Calculated properties

As on Al's site in alpha-Al2O3 (space group R-3c) (neutral, 1e20 defects/cm³, averaged over directions) was studied in PBEsol (partly with r²SCAN force constants) + T-matrix and Boltzmann transport (remark: the same calculation in r2SCAN missed its lab check), where its lattice thermal conductivity κ$_{L}$ at 300 K for a boundary mean free path of 20 nm equals 10.5 W/(m K), its lattice thermal conductivity κ$_{L}$ at 300 K for a boundary mean free path of 100 nm equals 16.2 W/(m K) and its lattice thermal conductivity κ$_{L}$ at 300 K for a boundary mean free path of 1000 nm equals 23.3 W/(m K).
Within r²SCAN+rVV10, a vacuum-separated HfO$_{2}$ ($\bar{1}$11) slab containing 6 cation layers and constructed from the monoclinic structure (space group P21/c) (bare, doped with 2 N for O and 1 O vacancy per 44 Å² cell, dopants in the middle layers) (remark: not checked against measurements) is found to have a solution energy with NH$_{3}$ consumed and H$_{2}$O released of 3.405 eV per N and a magnitude of the dopant-induced change in the vacuum potential step across the slab of 0.30 eV.
Within a collision-limit estimate on ωB97M-V//PBE0-D3(BJ), the gas-phase reaction GaCl3(NMe3) → GaCl3 + NMe3 (remark: not checked against measurements) is found to have a log10 of the upper limit to the high-pressure-limit rate constant (s⁻¹) at 200 °C of 1.0, a log10 of the upper limit to the high-pressure-limit rate constant (s⁻¹) at 300 °C of 4.1 and a log10 of the upper limit to the high-pressure-limit rate constant (s⁻¹) at 400 °C of 6.3.
Within rev-vdW-DF2//r²SCAN+rVV10, the reaction Ca(acac)2* + 2 H* (on O) → Ca vacancy holding 2 H + Ca(acac)2(g) at a top Ca atom (originally bonded to 5 O) on bare CaO(100) (1.37 nm² cell) (remark: not checked against measurements) is found to have a desorption energy of the etching product of 3.35 eV.
H2O adsorbed on a full inhibitor layer of butylphosphonic acid (bound by BuPO3H2 + OH* → PC4H10O3* + H2O; 4.5 per nm²) on hydroxylated m-ZrO$_{2}$($\bar{1}$11) slab carrying 4.5 bridging OH per nm² (1.33 nm² slab cell, gas phase at 10 Pa) was studied in transition-state theory on rev-vdW-DF2//r²SCAN+rVV10 (remark: r2SCAN+rVV10 missed its lab check on layers' densities and losses; the reference surface relaxed to a lower form), where its log10 of the fractional coverage of physisorbed or chemisorbed intact molecules in equilibrium with the gas at 250 °C, not counting reactions equals -7.8.
CHCH$_{2}$CHC_ads on iridium (211) was studied in r²SCAN+rVV10//rev-vdW-DF2 (remark: the same calculation in rev-vdW-DF2 missed its lab check), where its E$_{f}$ (vs. CH$_{4}$(g), H$_{2}$(g)) equals 3.42 eV.
Within HSE06 on r²SCAN geometries, an O atom (bonded to 1 In, 1 Ga and 1 Zn at 1.86 to 2.21 Å) in amorphous InGaZnO4 of low density (5.24 g/cm³) (defect-free, quenched sample 5) (remark: such values missed their lab check; a learned potential made the glass) is found to have a ¹⁷O quadrupole coupling constant (C_Q) of 5.52 MHz.
Within r²SCAN, a free-standing 0.75 nm thick (110) film of CoSi$_{2}$ (space group #225) (slab of 4 atomic layers, ordered N adlayer (5 atoms/nm²) on the top surface) (remark: this method missed its lab check on elements' work functions) is found to have a WF (avg. of top and bottom faces) of 5.26 eV.
An O atom (bonded to 2 Ga and 1 Zn; 2.96 Å from the defect) at an O vacancy (charge +2; the missing O was bonded to 3 Ga; nearest metals Ga at 2.2 Å, Ga at 2.2 Å, Ga at 2.8 Å, Ga at 3.3 Å and Zn at 3.4 Å) in amorphous gallium-zinc oxide (2:1 Ga:Zn) was studied in r²SCAN (remark: not checked against measurements; a learned potential made the glass; includes a lasting rearrangement of the glass; without the cell's charged background, about 0.2 eV higher per unit of positive charge; with the core hole its sign may differ), where its initial-state contribution to the O 1s binding energy shift from the average over O atoms in the defect-free film equals -0.14 eV and its initial-state contribution to the O 1s binding energy shift, referenced to the same atom with no defect present equals 0.38 eV.
Within r²SCAN on r²SCAN+rVV10 geometries, reacted atomic H (turned into CH4 (with CH3 from the slab, with no bond to the surface)) on a-SiO$_{2}$ with CH$_{3}$ bonded to surface Si at 4.1 groups/nm² (adsorbed at an areal density of 0.69/nm²) (remark: one small patch, and a learned potential made the glass; other products may be lower) is found to have a vacuum-level shift upon adsorption (vs. the adsorbate-free surface) of 0.11 eV.
an O vacancy with added N near the interface of amorphous HfO2 on amorphous InGaZn4O7 (1.8 Å into the amorphous InGaZn4O7 from interface 1) was studied in r²SCAN (remark: one site in one model; a lower structure may be missing; not checked against measurements), where its energy required to remove the N atom to a free atom, with the Fermi level at the CBM of amorphous InGaZn$_{4}$O$_{7}$ equals 2.35 eV.
Within HISS + transition-state theory with r²SCAN prefactors, a doubly H-occupied O vacancy in amorphous indium gallium zinc oxide (In:Ga:Zn = 3:1:2) (avg. over sites) (remark: a learned potential made the glass; not checked against measurements; in r2SCAN it would probably ionise first at some sites; a larger cell would probably lower r2SCAN's barrier at most sites) is found to have a log10(Γ/s⁻¹) of the minimum-barrier 2 H(metal) → H$_{2}$ transition, q = 0, T = 100 °C of -3.5, a log10(Γ/s⁻¹) of the minimum-barrier 2 H(metal) → H$_{2}$ transition, q = 0, T = 250 °C of 1.2 and a log10(Γ/s⁻¹) of the minimum-barrier 2 H(metal) → H$_{2}$ transition, q = 0, T = 400 °C of 3.8.
Within ωB97M-V/SMD//B3LYP-D4 with no outer waters, the [Ni(HSO$_{4}$)(H$_{2}$O)$_{5}$]⁺ cation in water (octahedral, triplet, ligand bound by 1 sulfuryl O, protonated at sulfuryl O; ligand, in any protonation state: sulfate) is found to have a Wiberg bond order from Ni to the ligand's sulfuryl O of 0.17, a minimum Ni–water Wiberg bond order of 0.15 and a highest Wiberg bond index (WBI) between Ni and a coordinated water molecule of 0.18.
Within rev-vdW-DF2, gaseous La(diglyme)(hfac)3 (from the crystal with space group P21/c, 4 formula units per primitive cell, hypothetical packing copied from the Pr analogue, an ordered model of a disordered crystal) is found to have a dipole moment of 8.83 D and a d$_{avg}$(La–O) of 2.548 Å.
Within rev-vdW-DF2, the surface reaction MoOCl$_{4}$_ads → MoOCl$_{3}$_ads + Cl_ads on Mo(110) with 5.3 × 10¹⁴ cm⁻² of preadsorbed Cl (1.12 nm² surface supercell) (remark: this method missed its lab check on clean surfaces' barriers; the layer rearranges into a higher form than its reference, and a lower one may exist) is found to have an E$_{TS}$ relative to the gas-phase reactant of -4.23 eV.
Within transition-state theory on optB88-vdW//r²SCAN+rVV10, the reaction O-[C5H13O2Si]* + HfCl4 → O-HfCl3* + [C5H13O2Si]Cl at a full inhibitor layer of trimethoxy(propyl)silane (bound by Si(nPr)(OMe)3 + H* → SiC5H13O2* + CH4O; 1.8 per nm²) on TiN(111) terminated by a full O overlayer where the next N plane would sit, with one H per three O (1.62 nm² slab cell, gas phase at 10 Pa) (remark: not checked against measurements; from a constrained structure, not a true saddle; the final products' energy is unknown; with estimated vibrations) is found to have a log10 of the site-normalised net rate (s⁻¹) at 150 °C, parallel reactions not considered of -42.0, a log10 of the site-normalised net rate (s⁻¹) at 250 °C, parallel reactions not considered of -34.3 and a log10 of the site-normalised net rate (s⁻¹) at 350 °C, parallel reactions not considered of -29.0.
The reaction NH3(g) + H* → NH2* + H2(g) (exchange with a surface group; the molecule's H atom bonds to the surface group's H atom, and the rest of the molecule stays on the surface) at a surface Al atom on otherwise clean AlN(10-10) (1.23 nm² cell) was studied in HSE06-D3(BJ)//r²SCAN+rVV10 (remark: not checked against measurements), where its adsorption energy before reaction (negative if bound) equals -2.12 eV, its reaction energy from separated reactants to separated products equals -0.71 eV, its E$_{rxn}$ with the gaseous product still adsorbed, relative to the separated reactants equals -1.03 eV and its product desorption energy equals 0.32 eV.
Within r²SCAN-D4/SMD//B3LYP-D4, the aqueous cleavage of the Hf-O bond of Hf(OH)3-OHf(OH)3 (a cluster model of HfO2) by H2PO4⁻ (3 further explicit waters, etchant at 1 mol/L, a path on which the metal first binds the new group) (remark: this method missed its lab check; includes the metal's uptake of water; the metal may hold too few waters; forms with a further bridge, which can be much lower, were left out) is found to have a complexation free energy at 25 °C (reactant complex minus separated reactants) of -60.9 kJ/mol, a Gibbs free energy at 25 °C of intermediate Int1 (after the metal binds a new ligand other than water, before bond cleavage) referenced to the infinitely separated reactants of -79.1 kJ/mol, a ΔG of the second intermediate vs. separated reactants (bond intact, new ligand other than H2O on the metal, 25 °C) of -127.3 kJ/mol, a ΔG(separated reactants → TS3) at 25 °C with 2 H transfers in TS3 of -81.6 kJ/mol, a third-intermediate free energy relative to infinitely separated reactants (non-water ligand added to the metal, bond still intact, T = 25 °C) of -112.4 kJ/mol and a free energy of the Hf–O bond-breaking transition state TS4 relative to the isolated reactants at 25 °C of -59.1 kJ/mol.
Within r²SCAN, missing N atom near the interface of a SiO$_{2}$ film on GaN(1$\bar{1}$00) (0.6 Å into the GaN from interface 2, at a site bonded to 3 Ga + 1 Si, Fermi level at the VBM of GaN, against N2 molecules) (remark: one site in one model; the defect moves or rebonds away from this site; not checked against measurements) is found to have a formation energy of the +1 charge state of 1.46 eV and a formation energy of the 0 charge state of 3.98 eV.
c-CH(SiI$_{2}$)CHCHCHCH on CoSi(100) with mixed Co/Si termination was studied in rev-vdW-DF2 (remark: a bond is so stretched that an adsorbate may be little more than its pieces), where its minimum bond length from adsorbed-species iodine to surface cobalt equals 2.64 Å, its minimum bond length from adsorbed-species iodine to surface silicon equals 2.85 Å, its minimum bond length from adsorbed-species silicon to surface cobalt equals 2.26 Å, its nearest-neighbour distance from adsorbate Si to surface Si equals 2.70 Å, its minimum bond length from adsorbed-species carbon to surface silicon equals 1.97 Å and its minimum bond length from adsorbed-species carbon to surface cobalt equals 2.03 Å.
Within r²SCAN, an O vacancy holding one H in amorphous Ga-Zn oxide (Ga:Zn = 1:1) (Fermi energy set to the CBM, with respect to ½O$_{2}$ and ½H$_{2}$) (remark: a learned potential made the glass; not checked against measurements; some of its traps are shallow in r2SCAN, and may ionise in a larger cell) is found to have a σ(E$_{f}$) over sites, q = -1 of 0.41 eV.
the aqueous cleavage of the Si-Si bond of SiH2-SiH2 in the ring SiH2(SiH2)3 (a cluster model of amorphous silicon) by F⁻ (1 M etchant, 3 more waters treated explicitly, associative channel) was studied in LC-ωPBE-D3(BJ)/SMD//B3LYP-D4 (remark: this method missed its lab check; no saddle was found, so a constrained structure stands in for it), where its relative Gibbs energy of the third transition state (Si-O bond formation, 25 °C, separated reactants = 0) equals 59.6 kJ/mol.
Within rev-vdW-DF2//r²SCAN+rVV10, the reaction Si2H6(g) → Si2H5* + H* (dissociative adsorption; Si2H5 goes to the Ge atom and H to the Si atom) at the two atoms of one dimer (bare Si and bare Ge) on otherwise H-saturated Si(001)(2×1) (surface cell area 2.36 nm²) (remark: not checked against measurements) is found to have an adsorption energy before reaction (negative if bound) of -0.46 eV and an E$_{rxn}$ (product vs. separated reactants) of -2.01 eV.
Within DD-PBE0 on HSE06 geometries, an interstitial H atom in zinc-blende GaP (charge 0, spin 1/2, about C3v symmetry, nucleus: P with 4 Ga at 2.36 to 2.37 Å, 2.37 Å from the atom with the most spin, mean of 3 alike) (remark: this charge is never the stable one; the isotropic part lacks core polarization) is found to have a ³¹P isotropic hyperfine interaction a$_{iso}$ of 72.2 MHz and a b(³¹P) (A∥ = a + 2b) of 11.7 MHz.